Computed values

crystal & space group & theory & result \\
\hline
Co4AsP3SeS3 & R3 & DFT (PBEsol) & transverse speed of sound in a polycrystal 4.606 km/s; elastic Debye temperature 637.9 K \\
Mg6Ag2Pd & P-3m1 & r2SCAN meta-GGA & resistivity from phonons at 300 K (in the basal plane) 5.026 μΩ cm; resistivity from phonons at 300 K (along c) 6.080 μΩ cm; electron-phonon coupling constant λ 0.247; electrons' mean free path at 300 K 20.79 nm \\